Computed values

1. C in No. 227, (Si_C–v_C) defect complex, charge +1, spin 1/2, about C2h symmetry, nucleus: C with 4 C at 1.53 to 1.54 Å, 4.44 Å from the atom with the most spin, mean of 4 alike: HSE06 isotropic ¹³C hyperfine coupling constant 3.09 MHz, dipolar part of the ¹³C hyperfine interaction, (A∥ − A_iso)/2 0.86 MHz, spin-up minus spin-down electron count in the atom's Voronoi cell 0.005 electrons, Ns↑ − Ns↓ in the atom's PAW sphere 0.001 electrons, net p-electron spin within the atom's projector augmented-wave sphere 0.004 electrons